Simulation summary

compound	system	theory	remark	result
a free-standing (101) film of 6 cation layers cut from tetragonal (P42/nmc) HfO2	indexed on a 3.6 × 3.6 × 5.2 Å cell, 1×2 cell, bare	r2SCAN+rVV10	not checked against measurements; it may have no barrier to the lower form; only metastable	eff. coordination no., cation layer 1 from the surface, avg. of both faces 5.8; eff. coordination no., cation layer 2 from the surface, avg. of both faces 6.9; eff. coordination no., cation layer 3 from the surface, avg. of both faces 6.8
slab model of the orthorhombic Pca21 ZrO₂ (101) surface (free-standing, 6 cation layers)	spontaneous polarization along c, positive termination gains 1 F⁻ and negative termination has 1 O swapped for F, both per 37 Å²	r2SCAN+rVV10	not checked against measurements	effective CN in cation plane 1, counted from the surface toward which the polarization points 5.1; effective CN in cation plane 2, counted from the surface toward which the polarization points 6.6; effective CN in cation plane 3, counted from the surface toward which the polarization points 6.8; effective CN in cation plane 4, counted from the surface toward which the polarization points 6.7; effective CN in cation plane 5, counted from the surface toward which the polarization points 6.5; effective CN in cation plane 6, counted from the surface toward which the polarization points 5.1
vacuum-separated Hf₀.₅Zr₀.₅O₂ (1̄11) slab containing 3 cation layers and constructed from the monoclinic structure (space group P21/c)	Hf and Zr ordered on alternate planes, bare slab with its in-plane cell relaxed, areas taken before relaxation	r2SCAN+rVV10	not checked against measurements	eff. coordination no., cation layer 1 from the surface, avg. of both faces 5.9; eff. coordination no., cation layer 2 from the surface, avg. of both faces 6.8
free-standing (101)-oriented anatase TiO₂ film (I41/amd, 4 cation layers thick)	2×1 cell, with 1 × (O replaced by 2 F) on each face per 39 Å² cell	r2SCAN+rVV10	not checked against measurements	eff. coordination no., cation layer 1 from the surface, avg. of both faces 5.4; eff. coordination no., cation layer 2 from the surface, avg. of both faces 5.9
a free-standing (0001) film of 10 cation layers cut from α (corundum, R-3c) Ga2O3	indexed on a 5.0 × 5.0 × 13.4 Å cell, bare	r2SCAN+rVV10	not checked against measurements	eff. coordination no., cation layer 1 from the surface, avg. of both faces 4.3; eff. coordination no., cation layer 2 from the surface, avg. of both faces 5.9; eff. coordination no., cation layer 3 from the surface, avg. of both faces 5.7; eff. coordination no., cation layer 4 from the surface, avg. of both faces 5.7; eff. coordination no., cation layer 5 from the surface, avg. of both faces 5.7
10-cation-layer free-standing (110) slab of NaCl-type ZnO (Fm-3m)	before adsorption	r2SCAN+rVV10	not checked against measurements	eff. coordination no., cation layer 1 from the surface, avg. of both faces 3.9; eff. coordination no., cation layer 2 from the surface, avg. of both faces 5.8; eff. coordination no., cation layer 3 from the surface, avg. of both faces 6.0; eff. coordination no., cation layer 4 from the surface, avg. of both faces 6.0; eff. coordination no., cation layer 5 from the surface, avg. of both faces 6.0
isolated AlN(112̄0) slab of 12 cation planes built from the P6_3mc wurtzite phase	before adsorption	r2SCAN+rVV10	not checked against measurements	eff. coordination no., cation layer 1 from the surface, avg. of both faces 3.0; eff. coordination no., cation layer 2 from the surface, avg. of both faces 4.0; eff. coordination no., cation layer 3 from the surface, avg. of both faces 4.0; eff. coordination no., cation layer 4 from the surface, avg. of both faces 4.0; eff. coordination no., cation layer 5 from the surface, avg. of both faces 4.0; eff. coordination no., cation layer 6 from the surface, avg. of both faces 4.0
6-cation-layer rutile (P42/mnm) GeO₂(101) slab in vacuum	2×1 surface unit cell, area 46 Å², NH₃ adsorbed on both sides, 1 on each	r2SCAN+rVV10	not checked against measurements	eff. coordination no., cation layer 1 from the surface, avg. of both faces 4.9; eff. coordination no., cation layer 2 from the surface, avg. of both faces 6.0; eff. coordination no., cation layer 3 from the surface, avg. of both faces 6.0
10-cation-layer free-standing (110) slab of NaCl-type MgO (Fm-3m)	2×2 cell, with 1 × (O replaced by 2 Cl) on each face per 50 Å² cell	r2SCAN+rVV10	not checked against measurements	eff. coordination no., cation layer 1 from the surface, avg. of both faces 4.3; eff. coordination no., cation layer 2 from the surface, avg. of both faces 5.2; eff. coordination no., cation layer 3 from the surface, avg. of both faces 5.9; eff. coordination no., cation layer 4 from the surface, avg. of both faces 6.0; eff. coordination no., cation layer 5 from the surface, avg. of both faces 6.0
a free-standing (100) film of 6 cation layers cut from θ (C2/m) Al2O3	indexed on a 11.8 × 2.9 × 5.6 Å cell, bare	r2SCAN+rVV10	not checked against measurements	eff. coordination no., cation layer 1 from the surface, avg. of both faces 4.5; eff. coordination no., cation layer 2 from the surface, avg. of both faces 4.9; eff. coordination no., cation layer 3 from the surface, avg. of both faces 4.9